Within rev-vdW-DF2, loss of one I atom from adsorbed AlHI to the surface, forming AlH* and I*, on Al-terminated Ni2Al3(10-11) (remark: the saddle has no imaginary mode on a rigid slab) is found to have an Al–I distance in the transition state, breaking bond of 2.98 Å, a net atomic Bader charges summed over the adsorbate in the transition state of -0.89 e and a zero-point energy correction to the forward activation energy of -0.01 eV.